Q: What does optB88-vdW//rev-vdW-DF2 give for the reaction CH3CH2CH2* → CH3CHCH2* + H* on Ru(10-15) (remark: not checked against measurements)?
A: The reaction energy E_rxn, non-interacting separate adsorbates is -0.57 eV.